solid Cr(C8H12BN)(CO)3 (C8H12BN has SMILES C1=CB2CCCCN2C=C1), 4 formula units per primitive cell of the P21/c molecular crystal | rev-vdW-DF2 | mean Cr–C bond distance 2.047 Å | mean Cr–B bond distance 2.368 Å | mean Cr–N bond distance 2.219 Å | shortest intermolecular carbon–hydrogen contact distance 2.69 Å | shortest intermolecular boron–hydrogen contact distance 2.85 Å | shortest intermolecular oxygen–hydrogen contact distance 2.48 Å
solid Cr(C17H23)2 (C17H23 has SMILES CC(C)(C)c1c[c-](C(C)(C)C)c2ccccc12), 4 formula units per primitive cell of the P21/c molecular crystal | rev-vdW-DF2 | mean Cr–C bond distance 2.205 Å | shortest intermolecular carbon–hydrogen contact distance 2.59 Å | shortest intermolecular H···H distance 2.13 Å | shortest intermolecular C···C distance 3.56 Å